First-principles data

At the optB88-vdW//rev-vdW-DF2 level, MoCl5 adsorbed on Cl-precovered Mo(110) with 5.3 Cl atoms per nm² (supercell area of 1.12 nm²) (remark: the same calculation in rev-vdW-DF2 missed its lab check on clean surfaces; the layer rearranges into a higher form than its reference, and a lower one may exist; it may split as it lands; an adsorbed state may be short-lived) shows an adsorption energy penalty vs. the clean surface (positive = weaker binding) of 1.72 eV. According to rev-vdW-DF2, atomic O adsorbed on Ru(0001) precovered with 1.3 chd per nm² (1.59 nm² cell, chd: 1,3-cyclohexadiene) (remark: this method missed its lab check on clean surfaces; the search may have missed a lower arrangement of the layer; the clean surface's cell may differ in width) has an adsorption energy penalty vs. the clean surface (positive = weaker binding) of 0.01 eV.